Calculated properties

According to PBEsol, Pd3InSn(100) in C2/m, No. 12 (19.4 Å film) has a computed band gap of 0.00 eV.
At the optB88-vdW level, a sheet of Ge2STe in Pmc21, No. 26 (2 layers) shows a computed band gap of 0.90 eV.